Computed values

- amorphous In-Ga-O with In:Ga = 3:1, Ga atom (bonded to 4 O at 1.81 to 1.89 Å) (the lower in coupling of 2 such), quenched, defect-free, sample ID 1: HSE06 on r²SCAN geometries (remark: such values missed their lab check; a learned potential made the glass) quadrupole coupling C_Q of ⁷¹Ga -20.8 MHz
- low-density a-InGaZnO4 (ρ = 4.75 g/cm³), Ga atom (bonded to 4 O; 3.96 Å from the defect) at an O vacancy holding two H (charge 0; as two H on metals; the missing O was bonded to 1 In and 3 Zn; nearest metals Zn at 1.9 Å, In at 2.0 Å, Zn at 2.1 Å, Zn at 2.9 Å and Zn at 3.1 Å): LAK on r²SCAN geometries (remark: such values missed their lab check; a learned potential made the glass) quadrupole coupling C_Q of ⁷¹Ga 16.0 MHz
- a-In–Ga–Zn–O with cation ratio In:Ga:Zn = 1:3:2, Ga atom (bonded to 4 O at 1.84 to 1.88 Å), quenched, defect-free, sample ID 4: r²SCAN (remark: such values missed their lab check; a learned potential made the glass) quadrupole coupling C_Q of ⁷¹Ga -17.1 MHz, field-gradient asymmetry η 0.07
- am-Ga2O3, Ga atom (bonded to 5 O; to 4 O without the defect; 2.93 Å from the defect) at interstitial H (charge -1; as a hydroxyl; nearest metals Ga at 2.3 Å, Ga at 2.5 Å, Ga at 2.6 Å, Ga at 2.9 Å and Ga at 3.2 Å): LAK on r²SCAN geometries (remark: such values missed their lab check; a learned potential made the glass; metals trap two of the electrons, and in HSE06 such forms are almost never as stable as charge +1; includes a lasting rearrangement of the glass) quadrupole coupling C_Q of ⁷¹Ga 11.7 MHz
- amorphous In-Ga oxide (In:Ga = 1:1), Ga atom (bonded to 4 O at 1.84 to 1.85 Å), defect-free, quenched sample 3: LAK on r²SCAN geometries (remark: such values missed their lab check; a learned potential made the glass) quadrupole coupling C_Q of ⁷¹Ga -12.1 MHz
- a-In–Ga–Zn–O with cation ratio In:Ga:Zn = 2:1:1, Ga atom (bonded to 5 O; to 4 O without the defect; 2.38 Å from the defect) at interstitial H (charge +1; as a hydroxyl; nearest metals Ga at 2.4 Å, In at 2.7 Å, In at 2.8 Å, Ga at 2.9 Å and Zn at 3.0 Å): r²SCAN (remark: such values missed their lab check; a learned potential made the glass) quadrupole coupling C_Q of ⁷¹Ga -15.4 MHz, field-gradient asymmetry η 0.75
- amorphous Ga-Zn-O with Ga:Zn = 1:1, Ga atom (bonded to 5 O; 3.71 Å from the defect) at interstitial H (charge -1; as a hydroxyl; nearest metals Ga at 2.4 Å, Ga at 2.5 Å, Zn at 2.5 Å, Ga at 2.7 Å and Ga at 2.9 Å): LAK on r²SCAN geometries (remark: such values missed their lab check; a learned potential made the glass; metals trap two of the electrons, and in HSE06 such forms are almost never as stable as charge +1; includes a lasting rearrangement of the glass) quadrupole coupling C_Q of ⁷¹Ga 15.3 MHz
- a-In–Ga–Zn–O with cation ratio In:Ga:Zn = 1:1:4, Ga atom (bonded to 4 O; 3.86 Å from the defect) at an O vacancy (charge +2; the missing O was bonded to 1 In and 3 Zn; nearest metals Zn at 1.9 Å, Zn at 2.1 Å, In at 2.2 Å, Zn at 2.5 Å and Zn at 3.6 Å): HSE06 on r²SCAN geometries (remark: such values missed their lab check; a learned potential made the glass) quadrupole coupling C_Q of ⁷¹Ga -19.6 MHz
- amorphous Ga-Zn-O with Ga:Zn = 2:1, Ga atom (bonded to 4 O; 3.41 Å from the defect) at interstitial H (charge +1; as a hydroxyl; nearest metals Zn at 2.2 Å, Zn at 2.4 Å, Zn at 2.5 Å, Ga at 2.7 Å and Zn at 2.9 Å): HSE06 on r²SCAN geometries (remark: such values missed their lab check; a learned potential made the glass) quadrupole coupling C_Q of ⁷¹Ga -15.3 MHz
- amorphous In-Ga-O with In:Ga = 2:1, Ga atom (bonded to 4 O; 3.60 Å from the defect) at an O vacancy holding two H (charge +2; as one H on metal and a hydroxyl; the missing O was bonded to 3 In and 1 Ga; nearest metals In at 2.1 Å, Ga at 2.1 Å, In at 2.4 Å, In at 2.6 Å and In at 3.3 Å): r²SCAN (remark: such values missed their lab check; a learned potential made the glass) quadrupole coupling C_Q of ⁷¹Ga 19.6 MHz, field-gradient asymmetry η 0.23
- amorphous In-Ga-O with In:Ga = 1:2, Ga atom (bonded to 5 O at 1.88 to 1.98 Å), quenched, defect-free, sample ID 2: HSE06 on r²SCAN geometries (remark: such values missed their lab check; a learned potential made the glass) quadrupole coupling C_Q of ⁷¹Ga -19.6 MHz
- a-In–Ga–Zn–O with cation ratio In:Ga:Zn = 1:2:1, Ga atom (bonded to 5 O; 3.88 Å from the defect) at an O vacancy (charge +2; the missing O was bonded to 3 Ga; nearest metals Ga at 2.5 Å, Ga at 2.6 Å, Ga at 2.8 Å, Zn at 3.5 Å and Ga at 3.6 Å): LAK on r²SCAN geometries (remark: such values missed their lab check; a learned potential made the glass; includes a lasting rearrangement of the glass) quadrupole coupling C_Q of ⁷¹Ga -11.3 MHz
- amorphous In-Ga-Zn oxide (In:Ga:Zn = 1:1:2), Ga atom (bonded to 5 O at 1.89 to 2.02 Å), defect-free, quenched sample 4: LAK on r²SCAN geometries (remark: such values missed their lab check; a learned potential made the glass) quadrupole coupling C_Q of ⁷¹Ga -23.7 MHz
- a-In–Ga–Zn–O with cation ratio In:Ga:Zn = 4:2:3, Ga atom (bonded to 4 O at 1.79 to 1.87 Å), quenched, defect-free, sample ID 4: r²SCAN with semicore states (remark: such values missed their lab check; a learned potential made the glass) quadrupole coupling C_Q of ⁷¹Ga 17.8 MHz
- amorphous In-Ga-Zn oxide (In:Ga:Zn = 2:2:1), Ga atom (bonded to 4 O at 1.84 to 1.91 Å), defect-free, quenched sample 2: LAK on r²SCAN geometries (remark: such values missed their lab check; a learned potential made the glass) quadrupole coupling C_Q of ⁷¹Ga 15.8 MHz
- amorphous Ga-Zn-O with Ga:Zn = 5:1, Ga atom (bonded to 4 O at 1.79 to 1.83 Å), quenched, defect-free, sample ID 2: r²SCAN (remark: such values missed their lab check; a learned potential made the glass; the sign means little, as η is near 1) quadrupole coupling C_Q of ⁷¹Ga 14.2 MHz, field-gradient asymmetry η 0.95